Calculated properties

- B1 lead(II) selenide, Be dopant on a Pb site: r2SCAN+rVV10 minimum Be–Se interatomic distance in charge state 0 2.17 Å, off-centre displacement of the Be atom at charge 0 1.26 Å
- initially bare NbN(100), after replacing 7.7 N per nm² by 3 F each, reaction N(surface) + 3 HF(g) → 3 F(surface) + NH3(g), 0.78 nm² cell: r2SCAN+rVV10 (remark: not checked against measurements; a rebuilt layer, which a real surface needn't reach; r2SCAN+rVV10's magnetism here may be an artefact; the slab may be too thin) cumulative average reaction energy up to this coverage, starting from zero -3.27 eV, interval-averaged reaction energy (coverage from 5.2/nm² to the current coverage) -3.33 eV
- amorphous In-Ga-Zn-O (In:Ga:Zn = 2:1:2), O atom (bonded to 2 In and 1 Ga; 3.89 Å from the defect) at interstitial H (charge +1; as a hydroxyl; nearest metals In at 2.6 Å, In at 2.7 Å, Ga at 2.7 Å, In at 2.8 Å and In at 3.0 Å): LAK on r2SCAN geometries (remark: such values missed their lab check; a learned potential made the glass; the sign means little, as η is near 1) C_Q (e²qQ/h) of ¹⁷O 3.59 MHz
- protonolysis channel of the gas-phase ScBr3 + CH3CH(CH3)OH reaction leading to Sc(CH3CH(CH3)O)Br2 + HBr: collision-limit rate theory on ωB97M-V//ωB97X-D3(BJ) (remark: this method missed its lab check on rates; no saddle was found, and the real rate may be far lower; the pair may be trapped as a complex) upper bound on log10(reaction probability per collision) at 100 °C (high-pressure limit) -1.0, upper bound on log10(reaction probability per collision) at 200 °C (high-pressure limit) -1.0, upper bound on log10(reaction probability per collision) at 300 °C (high-pressure limit) -1.0, upper bound on log10(reaction probability per collision) at 400 °C (high-pressure limit) -0.9